pristine (100) surface of TiN, reaction [C5H7O2]* + Zr(NMe2)4 → NMe2* + [C5H7O2]Zr(NMe2)3* (Zr(NMe2)4 = tetrakis(dimethylamido)zirconium) at a full inhibitor layer of acetylacetone (enol) (bound by Hacac → C5H7O2* + ½ H2; 3.4 per nm²), 1.78 nm² surface unit cell, gas-phase pressure of 10 Pa; transition-state theory on r2SCAN+rVV10 (remark: not checked against measurements; from a constrained structure, not a true saddle; with estimated vibrations); log10 of the reactive sticking coefficient at 250 °C: -42.2
gas-phase ligand exchange between SiH₃N(CH₃)₂ and SiCl₄ to form SiH₂ClN(CH₃)₂ and SiHCl₃; transition-state theory with Eckart tunneling on ωB97M-V//ωB97X-D3(BJ) (remark: not checked against measurements); log10 of the reaction efficiency k/k_coll at 100 °C in the high-pressure limit: -25.7; log10 of the reaction efficiency k/k_coll at 200 °C in the high-pressure limit: -21.5; log10 of the reaction efficiency k/k_coll at 300 °C in the high-pressure limit: -18.8; log10 of the reaction efficiency k/k_coll at 400 °C in the high-pressure limit: -16.9
gas-phase silylation Ir(acac)(CO)2 + SiH4 → Ir(SiH3)(CO)2 + Hacac, Hacac: acetylacetone (enol), acac: acetylacetonate; transition-state theory with Eckart tunneling on ωB97M-V//ωB97X-D3(BJ) (remark: not checked against measurements); log10 of the reaction efficiency k/k_coll at 100 °C in the high-pressure limit: -19.6; log10 of the reaction efficiency k/k_coll at 200 °C in the high-pressure limit: -16.1; log10 of the reaction efficiency k/k_coll at 300 °C in the high-pressure limit: -13.8; log10 of the reaction efficiency k/k_coll at 400 °C in the high-pressure limit: -12.2
amorphous SiO2 with 4.1 OH per nm², reaction Ru(PhEt)(Et-chd) → Ru(PhEt)* + Et-chd (with further changes of bonds; Ru(PhEt)(Et-chd) = (1-ethyl-1,4-cyclohexadiene)(ethylbenzene)ruthenium), 1.45 nm² cell, gas at 10 Pa; transition-state theory on r2SCAN+rVV10 (remark: this method missed its lab check on sticking probabilities; a higher saddle may lie on the way; a lower path may exist; one patch of a glass that a learned potential made; other bonds change too; the products lie above the transition state; the slab has a lower form); log10 of the reactive sticking coefficient at 250 °C: -9.0
gas-phase reaction SiH₂Cl₂ + HCOOH → SiH₂ClOCHO + HCl; transition-state theory with Eckart tunneling on ωB97M-V//ωB97X-D3(BJ) (remark: this method missed its lab check on rates); log10 of the reaction efficiency k/k_coll at 100 °C in the high-pressure limit: -14.5; log10 of the reaction efficiency k/k_coll at 200 °C in the high-pressure limit: -12.6; log10 of the reaction efficiency k/k_coll at 300 °C in the high-pressure limit: -11.3; log10 of the reaction efficiency k/k_coll at 400 °C in the high-pressure limit: -10.4
bare Mo(110), reaction MoO2Br2 → MoO2Br* + Br* at a full inhibitor layer of (dimethylamino)trimethylsilane (bound by SiMe3(NMe2) → SiC5H14N* + ½ H2; 2.0 per nm²), less one molecule per cell,, 1.54 nm² cell, gas at 10 Pa; transition-state theory on optB88-vdW//r2SCAN+rVV10 (remark: not checked against measurements; an upper limit; with estimated vibrations); log10 of the reactive sticking coefficient at 400 °C: 0.0
the gas-phase protolysis Rh(CH2CHCH2)3 + CH3CH(CH3)OH → Rh(CH3CH(CH3)O)(CH2CHCH2)2 + CH3CHCH2; transition-state theory with Eckart tunneling on ωB97M-V//ωB97X-D3(BJ) (remark: this method missed its lab check on rates); log10 of the reaction efficiency k/k_coll at 100 °C in the high-pressure limit: -15.0; log10 of the reaction efficiency k/k_coll at 200 °C in the high-pressure limit: -13.3; log10 of the reaction efficiency k/k_coll at 300 °C in the high-pressure limit: -12.2; log10 of the reaction efficiency k/k_coll at 400 °C in the high-pressure limit: -11.4
bimolecular oxidative-addition reaction between Mo(CO)₅(g) and HI(g) producing MoHI(CO)₅(g); transition-state theory with Eckart tunneling on ωB97M-V//ωB97X-D3(BJ) (remark: this method missed its lab check on rates; in ωB97M-V at 300 °C it's limited by collisions, so only an upper bound; part of the path wasn't followed, so the barrier may be higher; one step's saddle wasn't found in DFT; overstated, as the saddle lies below the reactants; may be far slower at low pressure); log10 of the reaction efficiency k/k_coll at 100 °C in the high-pressure limit: 0.0; log10 of the reaction efficiency k/k_coll at 200 °C in the high-pressure limit: 0.0; log10 of the reaction efficiency k/k_coll at 300 °C in the high-pressure limit: 0.0; log10 of the reaction efficiency k/k_coll at 400 °C in the high-pressure limit: 0.0
the gas-phase reaction Si(CH3)3(OCH3) + C6H5OH → Si(CH3)3(OC6H5) + CH3OH, second reactant: a molecular model of a phenolic hydroxyl; surface modeled: an oxidised carbon mask, or a resist; transition-state theory with Eckart tunneling on ωB97M-V//ωB97X-D3(BJ) (remark: not checked against measurements); log10 of the reaction efficiency k/k_coll at 100 °C in the high-pressure limit: -22.6; log10 of the reaction efficiency k/k_coll at 200 °C in the high-pressure limit: -19.4; log10 of the reaction efficiency k/k_coll at 300 °C in the high-pressure limit: -17.2; log10 of the reaction efficiency k/k_coll at 400 °C in the high-pressure limit: -15.7
the gas-phase reaction Ru(C6H6) + Si(NH2)4 → RuH(NHSi(NH2)3)(C6H6), second reactant: a molecular model of an amino group; surface modeled: silicon nitride; transition-state theory with Eckart tunneling on ωB97M-V//ωB97X-D3(BJ) (ωB97X-V for some structures) (remark: not checked against measurements; in ωB97M-V at 300 °C it's limited by collisions, so only an upper bound; another of the model's groups binds in the highest saddle, which may lie too low; needs a change of spin, so may be far slower; overstated, as the saddle lies below the reactants); log10 of the ratio of the singlet-path reaction rate to the collision rate at 100 °C in the high-pressure limit: 0.0; log10 of the ratio of the singlet-path reaction rate to the collision rate at 200 °C in the high-pressure limit: 0.0; log10 of the ratio of the singlet-path reaction rate to the collision rate at 300 °C in the high-pressure limit: -0.1; log10 of the ratio of the singlet-path reaction rate to the collision rate at 400 °C in the high-pressure limit: -0.5
gas-phase ligand exchange between SiH₂Cl₂ and SiH₃N(CH₃)₂ to form SiHCl₂N(CH₃)₂ and SiH₄; transition-state theory with Eckart tunneling on ωB97M-V//ωB97X-D3(BJ) (remark: not checked against measurements; part of the path wasn't followed, so the barrier may be higher); log10 of the reaction efficiency k/k_coll at 100 °C in the high-pressure limit: -16.7; log10 of the reaction efficiency k/k_coll at 200 °C in the high-pressure limit: -14.6; log10 of the reaction efficiency k/k_coll at 300 °C in the high-pressure limit: -13.1; log10 of the reaction efficiency k/k_coll at 400 °C in the high-pressure limit: -12.1
NH₂/NH-terminated amorphous Si₃N₄ (4.3 NH₂/nm², 4.3 NH/nm²), reaction [C2H3O2]* + Mo(C6H6)2 → [C2H3O2]Mo(C6H6)* + C6H6 at a full inhibitor layer of acetic acid (bound by AcOH + NH2* → C2H3O2* + NH3; 4.3 per nm²), less one molecule per cell,, 1.16 nm² surface unit cell, gas-phase pressure of 10 Pa; transition-state theory on rev-vdW-DF2//r2SCAN+rVV10 (remark: not checked against measurements; a structure isn't fully relaxed; from a constrained structure, not a true saddle; its edge-sharing tetrahedra may be unusually reactive; one patch of a glass that a learned potential made; the slab has a lower form; the true top may be higher; with estimated vibrations); log10 of the reactive sticking coefficient at 250 °C: -5.0
non-crystalline Al₂O₃ with 7.2 surface OH groups per square nanometer, reaction O-H* + MoOCl4 → O-MoOCl3* + HCl at a full inhibitor layer of aniline (bound by aniline + OH* → C6H6N* + H2O; 4.5 per nm²), 1.11 nm² surface unit cell, gas-phase pressure of 10 Pa; transition-state theory on r2SCAN+rVV10 (remark: not checked against measurements; from a constrained structure, not a true saddle; one patch of a glass that a learned potential made; the slab has a lower form; with estimated vibrations); log10 of the reactive sticking coefficient at 400 °C: -23.1
a-MoO₃ surface (4.1 OH nm⁻²) representing the native oxide of molybdenum, reaction O-H* + Hf(OiPr)4 → O-Hf(OiPr)3* + iPrOH (Hf(OiPr)4 = tetraisopropoxohafnium), 1.46 nm² surface unit cell, gas-phase pressure of 10 Pa; transition-state theory on r2SCAN+rVV10 (remark: this method missed its lab check on sticking probabilities; an upper limit; no saddle was found; one patch of a glass that a learned potential made; with estimated vibrations); log10 of the reactive sticking coefficient at 250 °C: 0.0
amorphous Ta2O5 with 4.7 OH per nm², reaction O-H* + Hf(NMe2)4 → O-Hf(NMe2)3* + HNMe2 (Hf(NMe2)4 = tetrakis(dimethylamido)hafnium), 1.27 nm² cell, gas at 10 Pa; transition-state theory on r2SCAN+rVV10 (remark: this method missed its lab check on sticking probabilities; an upper limit; no saddle was found; one patch of a glass that a learned potential made; the slab has a lower form; with estimated vibrations); log10 of the reactive sticking coefficient at 250 °C: 0.0
wurtzite CoO(0001) with 5.7 bridging OH per nm² (a model of native cobalt oxide), reaction OH* + BuPO3H2 → O2P(OH)Bu* + H2O (BuPO3H2 = butylphosphonic acid), 1.40 nm² surface unit cell, gas-phase pressure of 10 Pa; transition-state theory on rev-vdW-DF2//r2SCAN+rVV10 (remark: this method missed its lab check on sticking probabilities; an upper limit; no saddle was found; this method nearly closes the oxide's gap; with estimated vibrations); log10 of the reactive sticking coefficient at 250 °C: 0.0
gas-phase ligand exchange between TaI₅ and SiH₂Cl₂ to form TaClI₄ and SiH₂ClI; transition-state theory with Eckart tunneling on ωB97M-V//ωB97X-D3(BJ) (remark: not checked against measurements); log10 of the reaction efficiency k/k_coll at 100 °C in the high-pressure limit: -15.6; log10 of the reaction efficiency k/k_coll at 200 °C in the high-pressure limit: -13.5; log10 of the reaction efficiency k/k_coll at 300 °C in the high-pressure limit: -12.2; log10 of the reaction efficiency k/k_coll at 400 °C in the high-pressure limit: -11.2
gas-phase ligand exchange between AlCl₃ and SiH(CH₃)₃ to form AlHCl₂ and SiCl(CH₃)₃; transition-state theory with Eckart tunneling on ωB97M-V//ωB97X-D3(BJ) (remark: not checked against measurements); log10 of the reaction efficiency k/k_coll at 100 °C in the high-pressure limit: -10.7; log10 of the reaction efficiency k/k_coll at 200 °C in the high-pressure limit: -9.5; log10 of the reaction efficiency k/k_coll at 300 °C in the high-pressure limit: -8.8; log10 of the reaction efficiency k/k_coll at 400 °C in the high-pressure limit: -8.2
gas-phase ligand exchange Pt(acac)2 + SiH2Cl2 → Pt(acac)Cl + SiH2ClOC(CH3)(CHC(CH3)(O)), acac: acetylacetonate; transition-state theory with Eckart tunneling on ωB97M-V//ωB97X-D3(BJ) (remark: not checked against measurements); log10 of the reaction efficiency k/k_coll at 100 °C in the high-pressure limit: -20.3; log10 of the reaction efficiency k/k_coll at 200 °C in the high-pressure limit: -17.1; log10 of the reaction efficiency k/k_coll at 300 °C in the high-pressure limit: -15.1; log10 of the reaction efficiency k/k_coll at 400 °C in the high-pressure limit: -13.7
gas-phase ligand exchange Pt(MeCp)(CH3)3 + Zn(C2H5)2 → Pt(C2H5)(MeCp)(CH3)2 + Zn(C2H5)(CH3); transition-state theory with Eckart tunneling on ωB97M-V//ωB97X-D3(BJ) (remark: not checked against measurements; a far lower saddle may exist; another path may be far faster); log10 of the reaction efficiency k/k_coll at 100 °C in the high-pressure limit: -31.8; log10 of the reaction efficiency k/k_coll at 200 °C in the high-pressure limit: -26.7; log10 of the reaction efficiency k/k_coll at 300 °C in the high-pressure limit: -23.4; log10 of the reaction efficiency k/k_coll at 400 °C in the high-pressure limit: -21.0
the gas-phase reaction HF + Si(OH)3(Si(OH)3) → SiH(OH)3 + SiF(OH)3, second reactant: a molecular model of an oxygen vacancy, which is an Si-Si bond; surface modeled: silica; transition-state theory with Eckart tunneling on ωB97M-V//ωB97X-D3(BJ) (remark: not checked against measurements); log10 of the reaction efficiency k/k_coll at 100 °C in the high-pressure limit: -18.7; log10 of the reaction efficiency k/k_coll at 200 °C in the high-pressure limit: -15.7; log10 of the reaction efficiency k/k_coll at 300 °C in the high-pressure limit: -13.8; log10 of the reaction efficiency k/k_coll at 400 °C in the high-pressure limit: -12.4
gas-phase ligand exchange Cu(acac)2 + SiH2Cl2 → Cu(acac)Cl + SiH2ClOC(CH3)(CHC(CH3)(O)), acac: acetylacetonate; transition-state theory with Eckart tunneling on ωB97M-V//ωB97X-D3(BJ) (remark: not checked against measurements); log10 of the reaction efficiency k/k_coll at 100 °C in the high-pressure limit: -13.5; log10 of the reaction efficiency k/k_coll at 200 °C in the high-pressure limit: -12.1; log10 of the reaction efficiency k/k_coll at 300 °C in the high-pressure limit: -11.1; log10 of the reaction efficiency k/k_coll at 400 °C in the high-pressure limit: -10.4
amorphous TiO2 with 4.1 OH per nm², reaction [C2H5O]* + HfCl4 → Cl* + [C2H5O]HfCl3 at a full inhibitor layer of ethanol (bound by EtOH + OH* → C2H5O* + H2O; 4.1 per nm²), 1.46 nm² cell, gas at 10 Pa; transition-state theory on r2SCAN+rVV10 (remark: not checked against measurements; a higher saddle may lie on the way; no saddle was found; one patch of a glass that a learned potential made; the products lie above the transition state; with estimated vibrations); log10 of the reactive sticking coefficient at 250 °C: 0.0
bare Ru(0001) slab, reaction RuO4 → RuO3* + O* at a full inhibitor layer of acetylacetone (enol) (bound by Hacac → C5H7O2* + ½ H2; 2.5 per nm²), less one molecule per cell,, 1.57 nm² surface unit cell, gas-phase pressure of 10 Pa; transition-state theory on optB88-vdW//r2SCAN+rVV10 (remark: not checked against measurements; with estimated vibrations); log10 of the reactive sticking coefficient at 250 °C: 0.0